Simulation summary

compound	symmetry	case	functional	volume [Å³/atom]
scandium copper yttrium oxide ScCu<sub>2</sub>YO<sub>4</sub>	P-3m1	-	r2SCAN+D3(BJ)-ATM	14
BiAsSe	C2/m	1.5 GPa	DFT-LDA	26